HSE with spin-orbit coupling, exact exchange interpolated by composition predicts that GaIn3As4 at −0.7% strain has an energy of the lowest X or L valley above the Γ valley of 0.608 eV. HSE with spin-orbit coupling, exact exchange interpolated by composition gives the AlIn₃As₄ system at a strain level of +1.35 percent an energy of the lowest X or L valley above the Γ valley of 0.827 eV. HSE with spin-orbit coupling, exact exchange interpolated by composition predicts that the GaInSb₂ system at a strain level of −1.7 percent has an energy of the lowest X or L valley above the Γ valley of 0.244 eV. HSE with spin-orbit coupling, exact exchange interpolated by composition gives Ga2AsSb at +0.5% strain an energy of the lowest X or L valley above the Γ valley of 0.146 eV.